Computed values

We ran harmonic transition-state theory on r2SCAN+rVV10//rev-vdW-DF2 on cyclo[C(O)CCH<sub>2</sub>CH<sub>2</sub>CHCCH<sub>2</sub>CH<sub>2</sub>](ads) + O(ads) → cyclo[C(O)CCHCH<sub>2</sub>CHCCH<sub>2</sub>CH<sub>2</sub>](ads) + OH(ads) on Pt(111) (remark: the same calculation in rev-vdW-DF2 missed its lab check on barriers) and found that its log10 of the forward rate constant in s⁻¹ at 200 °C, per site at unit coverages is 2.0, its log10 of the forward rate constant in s⁻¹ at 300 °C, per site at unit coverages is 4.0, its log10 of the forward rate constant in s⁻¹ at 400 °C, per site at unit coverages is 5.3 and its common logarithm of the rate constant of the back reaction in s⁻¹ per site, at 300 °C and unit coverages is -0.4.